1. CdS (P63mc), inversion domain boundary of the type IDB* on (11-20): PBEsol on r2SCAN geometries (remark: not checked against measurements) fault energy per unit area 122 mJ/m²
2. In3/Al(111), lowest heaped or upright form: r2SCAN+rVV10 shortest In-In distance in the cluster 2.99 Å, shortest interatomic distance to Al in the surface 2.83 Å, cluster net spin magnetic moment from Hirshfeld analysis 0.0 Bohr magnetons, cluster–support adhesion energy, E_adh (gas-phase cluster fixed in the adsorbed geometry as reference, positive for binding) 3.82 eV
3. 180° domain wall on the (21-30) plane in wurtzite AlP, an IDB* with a kink every 2½ cells, whose step moves those kinks: r2SCAN+rVV10 (remark: not checked against measurements) domain wall energy per unit area 244.6 mJ/m², domain-wall sideways-motion barrier per unit area (entire wall advancing one step) 164.7 mJ/m², depinning field for rigid motion of the whole domain wall at 0 K 32 MV/cm, domain-to-domain polarization change, ΔP 184.6 μC cm⁻²
4. aqueous oxidation of the Si-H bond of SiH-H on an edge of a ten-atom cage cut from silicon and capped with H, as on a (100) face (a cluster model of silicon) by H2O2, 3 further explicit waters, etchant at 1 mol/L, an alternative to the lowest path found, one-step oxidation: PBE0-D3(BJ)/SMD//B3LYP-D4 (remark: this method missed its lab check) Gibbs energy of activation at 25 °C taken as the largest increase from the reactants or any preceding minimum 137.9 kJ/mol
5. Fe2P-type Pt2Ge, r2SCAN structure: DFT-r2SCAN areal ballistic conductance for transport normal to the (0001) plane 0.464 ×10¹⁵ S/m², areal ballistic conductance for transport normal to the (10-10) plane 0.309 ×10¹⁵ S/m², areal ballistic conductance for transport normal to the (11-20) plane 0.319 ×10¹⁵ S/m², areal ballistic conductance for transport normal to the (10-11) plane 0.422 ×10¹⁵ S/m²
6. amorphous 2:2:1 indium-gallium-zinc oxide, O atom (bonded to 1 In, 1 Ga and 1 Zn; 2.52 Å from the defect) at interstitial H (charge -1; as H on metal; nearest metals Zn at 1.6 Å, In at 2.3 Å, In at 2.6 Å, Ga at 3.4 Å and In at 3.6 Å): LAK on r2SCAN geometries (remark: such values missed their lab check; a learned potential made the glass; usually not the lowest form at this charge) electric quadrupole coupling constant C_Q of the O-17 nucleus 6.04 MHz
7. OH-terminated α-cristobalite SiO2(101) bearing 4.9 single Si–OH groups per square nanometer, C atom (bonded to H, 2 C and Sc; C-C 1.41 Å, C-Sc 2.49 Å; one of 10 alike) of intact adsorbed ScCp3, coverage 0.61 per nm²: HSE06 ΔSCF on r2SCAN+rVV10 geometries (remark: its lab check passed, but had no case like this; partly dissociated, with a bond stretched by over 18%) C 1s core-level binding energy (CLBE, from the surface's pre-adsorption vacuum level, aligned to one measured peak) 289.38 eV
8. the gas-phase dissociation Mo(CO)4(SMe2)⁺ → Mo(CO)4 + Me2S⁺: ωB97M-V//ωB97X-D3(BJ) (remark: not checked against measurements; far from the other functionals) energy change on dissociation at 0 K 2.93 eV
9. gaseous CrI2⁺, sextet, rearranged, cation of: chromium diiodide: ωB97X-D3(BJ) stockholder (Hirshfeld) charge on Cr 0.69 e, Hirshfeld partial charge on each iodine atom 0.16 e, Hirshfeld spin population ρ_spin(Cr) 4.16, unpaired spin population on each iodine from Hirshfeld analysis 0.42
10. polar orthorhombic (Pca21) Hf0.5Zr0.5O2 with Mg on 6.25% of the cation sites and compensating vacancies on 3.12% of the O sites, (111) film at +2% biaxial strain, one quasi-random Hf15Zr15Mg2O62 cell: r2SCAN+rVV10 unit-cell volume per cation site 34.06 Å3, mean polar shift of the anions from ideal fluorite positions 0.222 Å, average in-plane stress (positive = tensile, negative = compressive) 5.7 GPa
11. adsorbed CH2CNCH2 on Si-terminated CoSi2(111): RPBE//rev-vdW-DF2 (remark: the same calculation in rev-vdW-DF2 missed its lab check) formation energy relative to CH4(g), NH3(g) and H2(g) 5.48 eV
12. MnP-type NiSi, gold-on-nickel substitution: DFT-r2SCAN (remark: not checked against measurements) relaxation volume 9.8 Å3, rate of change of formation energy with (001) in-plane biaxial tensile strain -149 meV/%, strain coefficient of the formation energy for uniaxial stress along [100], tension positive -38 meV/%
13. reaction Ir(MeCp)(cod)* → Ir(cod)* + (MeCp)* on Ir(111) precovered with 0.6 (MeCp) per nm², 1.61 nm² cell, cod: 1,5-cyclooctadiene: harmonic transition-state theory on rev-vdW-DF2 (remark: this method missed its lab check on clean surfaces' barriers; the saddle is mainly another motion than the bond's breaking; may be too fast, as any rise to the separated fragments isn't counted) log₁₀ of the forward rate constant k_f (s⁻¹) at 200 °C 2.5, log₁₀ of the forward rate constant k_f (s⁻¹) at 300 °C 4.4, log₁₀ of the forward rate constant k_f (s⁻¹) at 400 °C 5.7
14. amorphous 5:1:3 indium-gallium-zinc oxide, O atom (bonded to 3 In and 1 Zn; 3.74 Å from the defect) at interstitial H (charge -1; as H on metal; nearest metals Zn at 1.7 Å, In at 2.0 Å, In at 3.0 Å, Zn at 3.1 Å and In at 3.5 Å): HSE06 on r2SCAN geometries (remark: such values missed their lab check; a learned potential made the glass; usually not the lowest form at this charge) electric quadrupole coupling constant C_Q of the O-17 nucleus 1.15 MHz
15. C (Fd-3m, cubic), in uniaxial strain normal to (100), lateral lattice held: DFT-r2SCAN (remark: past the first instability in r2SCAN) stiffness of the softest long-wavelength acoustic mode at a tensile strain of 33% -19.2 GPa
16. interstitial H in amorphous InGaZnO4, 168-atom sample no. 6, Fermi level at the conduction band minimum, against ½H2: DFT-HSE06 (remark: a learned potential made the glass; not checked against measurements) E_form (q = +1, most stable site) -1.02 eV, defect formation energy at the lowest-energy site (q = -1, only the hydride counted for q = -1) 0.88 eV, minimum E_form over sites (q = -1, hydroxyl next to 2 trapped electrons) 0.57 eV
17. 4H-SiC (P63mc), Cu on Si's site, 4H polytype, hexagonal (h) Si site, neutral, 3 unpaired electrons, 1e20 defects/cm³, 300 K, relaxation-time approximation: HSE06 (partly with r2SCAN force constants) + T-matrix and Boltzmann transport (remark: the same calculation in r2SCAN missed its lab check; leaves out scattering by the defect's spin or reorientation; from a small supercell, whose images affect the defect strongly) 50% accumulation frequency of the lattice thermal conductivity 2.6 THz, phonon mean free path (MFP) at which cumulative κ reaches 50% of the total 1900 nm
18. BeO (wurtzite), stress-free: r2SCAN+rVV10 (remark: not checked against measurements) ε_⊥(0) relative to c at fixed strain 6.66, static relative permittivity ε_r along c at constant strain 7.43, high-frequency relative permittivity ε_∞ perpendicular to c 2.95, extraordinary component of the high-frequency dielectric tensor, E ∥ c 3.01
19. gaseous SnOBr, name: bromooxotin: ωB97X-D3(BJ) harmonic frequency ω_1 (of 3 modes, lowest first) 114 1/cm, harmonic frequency ω_2 (of 3 modes, lowest first) 261 1/cm, harmonic frequency ω_3 (of 3 modes, lowest first) 578 1/cm
20. amorphous 2:1:2 indium-gallium-zinc oxide, Zn atom (bonded to 4 O; 3.91 Å from the defect) at an O vacancy holding one H (charge -1; as H on metal; the missing O was bonded to 3 In and 1 Ga; nearest metals Ga at 1.6 Å, In at 2.2 Å, In at 2.4 Å, In at 2.5 Å and Ga at 3.4 Å): DFT-r2SCAN (remark: such values missed their lab check; a learned potential made the glass; it may ionize in a larger cell; metals trap two of the electrons, and in HSE06 such forms are almost never as stable as charge +1; includes a lasting rearrangement of the glass) C_Q(⁶⁷Zn) 19.3 MHz, asymmetry parameter of the nuclear quadrupole interaction 0.82
21. gas-phase reaction In(OEt)3 + NH3 → In(NH2)(OEt)2 + EtOH: ωB97M(2)//PBE0-D3(BJ) (remark: not checked against measurements; the saddle lies below the separated products; the reactants first form a complex; the barrier from the reactants' complex may be much higher) one-step enthalpic barrier at 298 K, measured from the isolated reactants -37.9 kJ/mol
22. a-C:H with 36 at.% H (modeled as C96H54), one NO molecule, at one cell's bottleneck, centred 1.7 Å from the nearest atom of the undisturbed glass, closest contact N to H 1.81 Å: r2SCAN on r2SCAN+rVV10 geometries (remark: not checked against measurements; the glass is a bond-switching model; the search can miss sites where the gas takes an electron or reacts) bottleneck energy of the easiest permeation path through the glass, relative to the permeant in vacuum 1.01 eV, E_a for diffusion (highest transition state on the easiest route through the glass vs. the most stable site) 1.21 eV
23. dissociative attachment of a free electron to BFBr2 (gas phase, products BFBr⁻ and Br): PBE0-D3(BJ)//ωB97X-D3(BJ) (remark: not checked against measurements) thermodynamic threshold energy at 0 K 2.83 eV
24. the reaction CH3C(CH)NC(CH3)(O)O* → CH3C(CH)NC(CH3)O* + O* on Cu(111): RPBE//rev-vdW-DF2 transition-state energy relative to the adsorbed reactant 0.20 eV
25. cleavage of adsorbed SiH2I into adsorbed SiHI and one H adatom on the Si-terminated (021) face of TiSi2 in the C49 structure (lattice constants ordered a < c < b): RPBE//rev-vdW-DF2 (remark: not checked against measurements) reaction energy with each species adsorbed separately -0.23 eV
26. α-Al2O3, selenium-on-oxygen substitution, net spin 1 μB at charge +5 and 0 μB at charge +4: DD-r2SCAN (remark: it has rearranged away from the named sites; an unsure charge correction; such values missed their lab check) 0 K emission peak width (FWHM) for capture of a CBM electron by the +5 charge state 0.60 eV
27. the gas-phase dissociative ionization e⁻ + Sn(SiH3)2 → Sn(SiH3) + SiH3⁺ + 2 e⁻: r2SCAN-D4//ωB97X-D3(BJ) (remark: not checked against measurements) thermodynamic threshold energy at 0 K 10.41 eV
28. P_Se substitutional impurity in free-standing monolayer SnSe with a puckered honeycomb lattice: r2SCAN+rVV10 (remark: depends on the cell's size; not checked against measurements) formation energy when neutral (from black P and solid Se) 1.68 eV
29. germanium-doped Hf0.5Zr0.5O2 in the polar Pca2_1 phase, Ge on 6.25% of cation sites, (111) film at +2% biaxial strain, one quasi-random Hf15Zr15Ge2O64 cell, uniform polarization reversal with the polar and spacer layers swapping roles: HSE06 on r2SCAN+rVV10 geometries (remark: another path to the same state is lower) theoretical band gap E_g (at the transition state) 5.8 eV
30. Si (Fd-3m), recoiling Si atom, bonded to 4 Si, 144-atom cell at 0 K, kicked along [0.78 0.26 1], 25° from pointing at a bonded neighbour, on a line that passes 0.9 Å from the Si atom 3.7 Å ahead: r2SCAN molecular dynamics highest kinetic energy reached by any atom except the primary knock-on atom after a recoil of 6.91 eV 3.1 eV, highest kinetic energy reached by any atom except the primary knock-on atom after a recoil of 8.29 eV 3.5 eV, highest kinetic energy reached by any atom except the primary knock-on atom after a recoil of 9.95 eV 4.2 eV, highest kinetic energy reached by any atom except the primary knock-on atom after a recoil of 11.9 eV 5.0 eV, highest kinetic energy reached by any atom except the primary knock-on atom after a recoil of 14.3 eV 6.0 eV, highest kinetic energy reached by any atom except the primary knock-on atom after a recoil of 17.2 eV 7.1 eV
31. the reaction CH3CCHC(CH)O* + O* → CH3CCHC(C)O* + OH* on Mo(321): optB88-vdW//rev-vdW-DF2 (remark: not checked against measurements) reaction energy with each species adsorbed separately 0.10 eV
32. wurtzite ZnO, (0001) film at +3% biaxial strain, uniform polarization reversal through the layered hexagonal structure: DFT-PBEsol (remark: the same calculation in r2SCAN+rVV10 missed its lab check; real films switch at far lower fields) intrinsic coercive field for forward switching, from the steepest slope of the energy path 15.5 MV/cm, ideal coercive field from the steepest point of the switching energy profile, backward 15.5 MV/cm